{"compound": "initially bare W(110), then modified (added F: 1.2 per nm²)", "system": "recoil ejection of WF from the surface, kick along the outward normal to the group WF as a whole with ligands that it shared with its neighbours, which has 10 W-W and 1 F-W bonds to the surface and whose W lies 1.62 Å below the highest atom, 0.85 nm² cell at 0 K, one trajectory after a recoil of 11.43 eV", "method": "r2SCAN molecular dynamics", "instantaneous restoring force experienced by the WF moiety at time 16.26 fs [eV/Å]": 3.15, "instantaneous restoring force experienced by the WF moiety at time 33.6 fs [eV/Å]": 2.98, "instantaneous restoring force experienced by the WF moiety at time 51.79 fs [eV/Å]": 4.23, "instantaneous restoring force experienced by the WF moiety at time 72.48 fs [eV/Å]": 3.55, "instantaneous restoring force experienced by the WF moiety at time 98.46 fs [eV/Å]": 3.22, "instantaneous restoring force experienced by the WF moiety at time 131.09 fs [eV/Å]": 2.29}